First-principles data

PBEsol on HSE06 geometries run on zinc(II) oxide, vacant O site paired with Cu replacing Zn, charge +2, spin 1/2, about Cs symmetry, nucleus: Zn with 4 O at 1.95 to 2.01 Å, 3.15 Å from the atom with the most spin, mean of 2 alike finished: C_Q(⁶⁷Zn) = 9.51 MHz, local spin population from Voronoi analysis = 0.011 electrons